First-principles data

niobium disulfide, two-dimensional crystal, 2L, θ = 0°, S-over-hollow registry
functional: DFT (LDA)
DOS near EF (about ±0.2 eV): 0.837 states/eV per atom